Task: estimate the detailed balance with unit sticking on r2SCAN+rVV10//rev-vdW-DF2 result for AlH2(CH3) adsorbed on η2-CuAl(001) terminated by Al and Cu (axes b < c < a) (remark: the same calculation in rev-vdW-DF2 missed its lab check on binding energies).
Answer: log10 of the desorption rate constant in s⁻¹ (200 °C) -8.0, log10 of the desorption rate constant in s⁻¹ (300 °C) -3.6 and log10 of the desorption rate constant in s⁻¹ (400 °C) -0.5